Computed values

compound, symmetry, theory, bulk modulus [GPa]
NaLi₂MoF₆, R3̄, LC-ωPBE, 53
PdNiSi₂, Pmm2, PET-OMat-S (machine-learned potential), 160